ZnVO3 (zinc vanadium oxide) [#9] was studied in r2SCAN, where its volume equals 9.9 Å³ per atom.
Within r2SCAN, Th5AlSi2 (thorium aluminum silicide) [#140] is found to have a volume of 27.0 Å³ per atom.